With r²SCAN, we obtain for an iron dopant on a cobalt site (Fe_Co) in orthorhombic ScCoSn4 (Fmmm) (1 in 4) (remark: doubtful) a spin polarisation near the Fermi level of 0.64 %, a net spin moment of the cell of 0.909 μB and a largest spin moment on one atom of 2.319 μB.